Task: estimate the HSE06 hybrid DFT result for interstitial Ta in monoclinic HfO2 (space group P21/c) (charge 0, spin 1/2, about C1 symmetry, nucleus: Ta with 6 O at 2.07 to 2.35 Å and 3 Hf at 2.60 to 2.83 Å, part of the defect and with the most spin) (remark: transition-metal guests' couplings missed their lab check; much of the isotropic part may be the PAW potential's error; the PAW potential made test molecules' isotropic parts too large; the orbital term is left out, and may be large; the isotropic part lacks core polarization; in a test radical the isotropic part was over 25% off the all-electron value).
Answer: ¹⁸¹Ta isotropic hyperfine constant a 235 MHz

Task: estimate the DD-PBE0 on HSE06 geometries result for interstitial Ta (Ta_i) in 4H-SiC (4H polytype, charge 0, spin 1/2, about C3v symmetry, nucleus: Ta with 6 C at 2.19 to 2.36 Å and 6 Si at 2.25 to 2.48 Å, part of the defect and with the most spin) (remark: transition-metal guests' couplings missed their lab check; much of the isotropic part may be the PAW potential's error; the PAW potential made test molecules' isotropic parts too large; the orbital term is left out, and may be large; the isotropic part lacks core polarization).
Answer: ¹⁸¹Ta isotropic hyperfine constant a -175 MHz

Q: What does HSE06 hybrid DFT give for interstitial Ta in beta-Si3N4 (space group P63/m) (charge +3, spin 1, about S6 symmetry, nucleus: Ta with 6 N at 2.34 Å, part of the defect and with the most spin) (remark: transition-metal guests' couplings missed their lab check; much of the isotropic part may be the PAW potential's error; the PAW potential made test molecules' isotropic parts too large; the orbital term is left out, and may be large; the isotropic part lacks core polarization; in a test radical the isotropic part was over 25% off the all-electron value)?
A: The ¹⁸¹Ta isotropic hyperfine constant a is -435 MHz.

Q: What does PBEsol on HSE06 geometries give for interstitial Ta (Ta_i) in diamond cubic Si (space group Fd-3m) (charge +1, spin 1, about C3v symmetry, nucleus: Ta with 10 Si at 2.44 to 2.81 Å, part of the defect and with the most spin) (remark: transition-metal guests' couplings missed their lab check; the ground state is unsure; sensitive to the k-mesh; much of the isotropic part may be the PAW potential's error; the PAW potential made test molecules' isotropic parts too large; the orbital term is left out, and may be large; the isotropic part lacks core polarization)?
A: The ¹⁸¹Ta isotropic hyperfine constant a is -36.0 MHz.